Simulation summary

At the r2SCAN+U level, cubic Na2WO4 shows a volumetric mass density of 5.19 g/cm³ and an E_compound − E_competing phases of -71 meV atom⁻¹.

At the r²SCAN level, Ti2Au2C (space group R-3m, #166) shows a volumetric mass density of 11.32 g/cm³, an E_compound − E_competing phases of 33 meV atom⁻¹, a crystal binding energy relative to isolated atoms of 5.42 eV atom⁻¹ and a density of states at the Fermi energy of 0.50 per eV per atom.

At the r2SCAN+U level, BaNiO2 (space group Cmcm, #63) shows a volumetric mass density of 6.03 g/cm³ and an E_compound − E_competing phases of 22 meV atom⁻¹.

At the r2SCAN+rVV10 level, NaSc36As32Te8 (space group R-3m, #166) shows a volumetric mass density of 4.92 g/cm³, an E_compound − E_competing phases of 29 meV atom⁻¹, a crystal binding energy relative to isolated atoms of 5.05 eV atom⁻¹ and a density of states at the Fermi energy of 0.15 per eV per atom.

At the r²SCAN level, Y3Sc3MoSb2 (space group P-62m, #189) shows a volumetric mass density of 5.40 g/cm³, an E_compound − E_competing phases of -32 meV atom⁻¹, a crystal binding energy relative to isolated atoms of 4.61 eV atom⁻¹ and a density of states at the Fermi energy of 0.50 per eV per atom.

According to r²SCAN, pre-perovskite PbTiO3 has a volumetric mass density of 6.84 g/cm³, an E_compound − E_competing phases of 5 meV atom⁻¹ and a crystal binding energy relative to isolated atoms of 5.74 eV atom⁻¹. When PbTiO3 (P4mm) is measured, the density is 7.9 g/cm³ (single crystal).

According to r2SCAN+rVV10, MgInAl2AsSe4 (space group P1, #1) has a volumetric mass density of 4.17 g/cm³, an E_compound − E_competing phases of 52 meV atom⁻¹ and a crystal binding energy relative to isolated atoms of 3.79 eV atom⁻¹.

At the r2SCAN+rVV10 level, CaAg2SiS4 (space group I222, #23) shows a volumetric mass density of 4.11 g/cm³, an E_compound − E_competing phases of 27 meV atom⁻¹ and a crystal binding energy relative to isolated atoms of 4.17 eV atom⁻¹.

According to r²SCAN, Na2NiGa6Al20O41 (space group Cm) has a volumetric mass density of 4.15 g/cm³, an E_compound − E_competing phases of 15 meV atom⁻¹ and a crystal binding energy relative to isolated atoms of 5.95 eV atom⁻¹.

At the r²SCAN level, LaCuOI2 (space group P21/m, #11) shows a volumetric mass density of 5.61 g/cm³, an E_compound − E_competing phases of 10 meV atom⁻¹ and a crystal binding energy relative to isolated atoms of 4.56 eV atom⁻¹.

According to r²SCAN, HfTi3PtB7 (space group P-3m1, #164) has a volumetric mass density of 8.38 g/cm³, an E_compound − E_competing phases of 77 meV atom⁻¹, a crystal binding energy relative to isolated atoms of 6.83 eV atom⁻¹ and a density of states at the Fermi energy of 0.13 per eV per atom.

According to B3LYP, TlNi15AlSi7O32 (space group Cm, #8) has a volumetric mass density of 5.50 g/cm³ and an E_compound − E_competing phases of 53 meV atom⁻¹.

According to r²SCAN, ZnGeO3 (space group C2/c, #15) has a volumetric mass density of 5.53 g/cm³, an E_compound − E_competing phases of 35 meV atom⁻¹ and a crystal binding energy relative to isolated atoms of 4.51 eV atom⁻¹.

At the r²SCAN level, FrPaO3 (space group Pm-3m, #221) shows a volumetric mass density of 9.41 g/cm³ and an E_compound − E_competing phases of -122 meV atom⁻¹.

At the r2SCAN+rVV10 level, K27NaLi4Si32 (space group R3, #146) shows a volumetric mass density of 1.75 g/cm³, an E_compound − E_competing phases of 7 meV atom⁻¹ and a crystal binding energy relative to isolated atoms of 3.08 eV atom⁻¹.

According to r²SCAN, Ti3WC4 (space group Pm-3m) has a volumetric mass density of 7.71 g/cm³, an E_compound − E_competing phases of 25 meV atom⁻¹, a crystal binding energy relative to isolated atoms of 7.34 eV atom⁻¹ and a density of states at the Fermi energy of 0.30 per eV per atom.

At the r²SCAN level, AuAl (space group P213, #198) shows a volumetric mass density of 11.24 g/cm³, an E_compound − E_competing phases of 98 meV atom⁻¹, a crystal binding energy relative to isolated atoms of 3.82 eV atom⁻¹ and a density of states at the Fermi energy of 0.15 per eV per atom. Experiment gives AuAl (monoclinic B31, P21/m) a density of 10.7 g/cm³.

At the r²SCAN level, Zr13Nb6C18O2 (space group R-3m) shows a volumetric mass density of 6.85 g/cm³, an E_compound − E_competing phases of 36 meV atom⁻¹, a crystal binding energy relative to isolated atoms of 7.63 eV atom⁻¹ and a density of states at the Fermi energy of 0.23 per eV per atom.

At the r²SCAN level, ScRu2 (space group Fd-3m) shows a volumetric mass density of 8.46 g/cm³, an E_compound − E_competing phases of 46 meV atom⁻¹, a crystal binding energy relative to isolated atoms of 5.89 eV atom⁻¹ and a density of states at the Fermi energy of 0.80 per eV per atom.

At the r²SCAN level, wurtzite-derived Zn3MoN4 shows a volumetric mass density of 5.95 g/cm³, an E_compound − E_competing phases of -128 meV atom⁻¹ and a crystal binding energy relative to isolated atoms of 3.99 eV atom⁻¹.

According to r²SCAN, Zn12ScHfTi4O7N11 (space group Pc, #7) has a volumetric mass density of 5.52 g/cm³, an E_compound − E_competing phases of 56 meV atom⁻¹ and a crystal binding energy relative to isolated atoms of 4.64 eV atom⁻¹.

According to r²SCAN, CuPt3O6 (space group Cmmm, #65) has a volumetric mass density of 11.06 g/cm³, an E_compound − E_competing phases of -8 meV atom⁻¹, a crystal binding energy relative to isolated atoms of 4.45 eV atom⁻¹ and a density of states at the Fermi energy of 0.16 per eV per atom.

At the r²SCAN level, Nb3ReAu2 (space group P2/m, #10) shows a volumetric mass density of 13.86 g/cm³, an E_compound − E_competing phases of 57 meV atom⁻¹, a crystal binding energy relative to isolated atoms of 5.80 eV atom⁻¹ and a density of states at the Fermi energy of 0.50 per eV per atom.

According to r²SCAN, GaAl2N3 (space group Cmc21, #36) has a volumetric mass density of 4.28 g/cm³, an E_compound − E_competing phases of 1 meV atom⁻¹ and a crystal binding energy relative to isolated atoms of 5.37 eV atom⁻¹.

According to r2SCAN+rVV10, ZnGa3ON3 (space group P1, #1) has a volumetric mass density of 6.04 g/cm³, an E_compound − E_competing phases of 32 meV atom⁻¹ and a crystal binding energy relative to isolated atoms of 4.43 eV atom⁻¹.

At the r²SCAN level, Nb11WB12O (space group Pm) (no spin) shows a volumetric mass density of 7.97 g/cm³, a crystal binding energy relative to isolated atoms of 6.99 eV atom⁻¹ and a density of states at the Fermi energy of 0.315 per eV per atom.

According to GGA-PBEsol, NaSc7N7 (space group P4/mmm, #123) has a volumetric mass density of 3.94 g/cm³, an E_compound − E_competing phases of 94 meV atom⁻¹ and a density of states at the Fermi energy of 0.10 per eV per atom.

At the r2SCAN+U+rVV10 level, Cu5Co6O12 (space group R3m, #160) shows a volumetric mass density of 6.41 g/cm³, an E_compound − E_competing phases of 77 meV atom⁻¹ and a density of states at the Fermi energy of 0.04 per eV per atom.

At the r2SCAN+rVV10 level, Cs4Ni2Te5S (space group Pm) shows a volumetric mass density of 5.04 g/cm³, an E_compound − E_competing phases of 50 meV atom⁻¹ and a crystal binding energy relative to isolated atoms of 3.19 eV atom⁻¹.

At the r²SCAN level, Pb2YSbO6 (space group C2, #5) shows a volumetric mass density of 8.26 g/cm³, an E_compound − E_competing phases of 11 meV atom⁻¹ and a crystal binding energy relative to isolated atoms of 4.98 eV atom⁻¹.

According to r²SCAN, Sr6Zr3O10S2 (space group P21/c) has a volumetric mass density of 4.79 g/cm³, an E_compound − E_competing phases of 19 meV atom⁻¹ and a crystal binding energy relative to isolated atoms of 6.26 eV atom⁻¹.

At the r2SCAN+rVV10 level, AgPaO3 (space group R-3c) shows a volumetric mass density of 8.77 g/cm³ and a crystal binding energy relative to isolated atoms of 6.46 eV atom⁻¹.